When Li in an interstitial position (Li_i) in Ca3 Ga2 Sn2 (Immm) is calculated with DFT (r2SCAN), the E_b of one added Li atom is -0.61 eV, the intercalation voltage for one added Li atom is -0.61 V, the excess volume of the cell with one added Li atom over the pristine cell is 10.7 Å³ and the change in total magnetic moment of the cell on adding one Li atom is 0.00 μB.

When Li in an interstitial position (Li_i) in Al1 Fe3 Si2 (P4/mmm) is calculated with DFT-PBEsol, the E_b of one added Li atom is -4.60 eV, the intercalation voltage for one added Li atom is -4.60 V, the excess volume of the cell with one added Li atom over the pristine cell is 19.2 Å³ and the change in total magnetic moment of the cell on adding one Li atom is 1.95 μB.

We ran DFT (r2SCAN) on Li in an interstitial position (Li_i) in Mn1 Ni7 (Fm-3m) and found that its E_b of one added Li atom is -3.18 eV, its intercalation voltage for one added Li atom is -3.18 V, its excess volume of the cell with one added Li atom over the pristine cell is 12.0 Å³ and its change in total magnetic moment of the cell on adding one Li atom is 0.47 μB.

We ran DFT (r2SCAN) on Li in an interstitial position (Li_i) in O9 Sr3 W2 (C2/c) (remark: may include the filling of a band) and found that its E_b of one added Li atom is 0.06 eV and its intercalation voltage for one added Li atom is 0.06 V.

We ran DFT-PBEsol on Li in an interstitial position (Li_i) in As2 O6 Pd1 (P-31m) and found that its E_b of one added Li atom is 2.01 eV, its intercalation voltage for one added Li atom is 2.01 V, its excess volume of the cell with one added Li atom over the pristine cell is 10.8 Å³ and its change in total magnetic moment of the cell on adding one Li atom is 0.41 μB.

When Li in an interstitial position (Li_i) in Cd2 Se1 Te3 Zn2 (C2) is calculated with r²SCAN+rVV10 (remark: may include the filling of a band), the E_b of one added Li atom is -0.16 eV and the intercalation voltage for one added Li atom is -0.16 V.